| Crystal | Space group | Method | Result |
|---|---|---|---|
| orthorhombic In2Ca5P6 | No. 55 | r2SCAN + spin-orbit coupling | magnitude of the valence-band spin splitting 0.00 meV; spin-splitting coefficient α_VB 0.00 eV Å; energy separation of the spin-split conduction bands 0.00 meV; linear spin-splitting coefficient of the conduction band 0.00 eV Å |
| orthorhombic AlTi2Zr | No. 63 | r2SCAN | calculated electronic band gap 0.00 eV |